formula, system, method, remark, result
corundum-type Ga₂O₃, interstitial argon atom, r2SCAN with HSE06 band edges, the carriers may be the host's own; a lower state may be missing; an unsure finite-size correction; the host's gap may be too narrow; the carriers probably lie mostly on the host's atoms, triple donor level (3+/2+) above E_v 1.26 eV; triple donor level (3+/2+) below E_c 3.38 eV
amorphous SiO₂ with 4.1 OH/nm², "band of the bend of OH bonded to Si (the 2nd highest in wavenumber of 3 such; one mode per cell) at the reacting site before the step O-H* + SiMe3(NC4H8) → O-SiMe2(NC4H8)* + CH4, lateral cell size 1.5 nm²", rev-vdW-DF2, "not checked against measurements; one small patch, and a learned potential made the glass", IR intensity per cell from the dynamic dipole normal to the surface 0.0 km/mol